First-principles data

| Compound | Symmetry | Case | Functional | Remark | Result | experiment |
|---|---|---|---|---|---|---|
| rhombohedral In₂Al₂N₃Sb | R3m, rhombohedral | - | HSE06 | - | calculated electronic band gap 0.00 eV | - |
| MgCu4P2 | R-3m | +2% uniaxial strain along [11-20] | PBEsol | - | volume 13.5 Å³/atom | - |
| trigonal KHgTlCl₆ | P312, trigonal | - | HSE12s | - | calculated electronic band gap 3.44 eV | - |
| Ca2NiPdO6 | R-3 | R-3 order with 0% unlike pairs | HSE06 | - | relative energy E_rel (reference: R3 ordering) 6.167 meV/atom | - |
| tetragonal sulphur (S) | I4/mmm, tetragonal | - | sX-LDA | - | calculated electronic band gap 0.00 eV | S (native sulfur, Fddd): band gap 2.6 eV (approximate) |
| tetragonal CoPt₆Sn | P4/mmm, tetragonal | ε_biax = +1% in the (001) plane | r²SCAN | - | DOS within ~0.2 eV of EF 0.700 states/eV per atom; spin polarisation near the Fermi level -9.98 %; largest single-site spin moment (m_max) 2.438 Bohr magnetons; strain energy per atom 2.367 meV/atom; mean in-plane stress (negative in compression) 2.408 GPa | - |
| Li2YbGdF8 | I-4 | - | r2SCAN0 | 4f moments left out | largest single-site spin moment (m_max) 6.804 Bohr magnetons | - |
| monoclinic YCuS₂ | C2/m, monoclinic | - | DD-r2SCANH | - | calculated electronic band gap 2.73 eV | - |